Computed values

Rh2CoAgAl4 intermetallic [R-3m] | rev-vdW-DF2 | density of states within about 0.2 eV of the Fermi level: 0.518 states/eV per atom
lutetium iodide [P63/m] | HSE06+D3 | computed smallest direct gap: 3.351 eV; vs experiment: LuI3 (R-3): band gap = 4.2 eV
TaNb6WC4 [P3m1], -1% biaxial strain in the (0001) plane | DFT-HSE06 | volume: 13 Å³/atom
LaAgPb2Al [I-4m2] | PBEsol+D3 | energy of formation: -0.2 eV/atom
cesium magnesium silicide (Cs2MgSi) [Cmcm] | PET-OMat-S (machine-learned potential) | bulk modulus: 10 GPa
La3Ni2N6 [I4/mmm] | HSEsol (remark: not the ground state; doubtful) | density of states within about 0.4 eV of the Fermi level: 0.595 states/eV per atom
Pt5CuP [P4/mmm], -0.75% biaxial strain in the (001) plane | DFT-r2SCAN | density of states within about 0.2 eV of the Fermi level: 0.692 states/eV per atom | energy relative to the unstrained cell: 1.747 meV/atom | mean in-plane stress, positive in tension: -2.698 GPa
strontium cobalt nickel phosphide (SrCoNiP2) [C2] | PBEsol+DMFT | largest lasting moment of a d shell in the paramagnet: 0.329 μB | largest instantaneous moment of a d shell: 1.431 μB | mass enhancement of the quasiparticles: 1.334